Calculated properties

second transition state in the aqueous cleavage of the Si-H bond of Si(GeH3)3-H (a cluster model of SiGe) by HF2⁻ with NH4⁺, 3 further explicit waters, etchant at 1 mol/L, its parts already together, associative path; at this point: Si-H breaks and H transfer by ωB97M-V/SMD//B3LYP-D4 -> Si-H Wiberg bond order (bond to the leaving group) 0.34, intrinsic atomic orbital charge on the central Si 0.52 e, intrinsic atomic orbital charge on the leaving H -0.28 e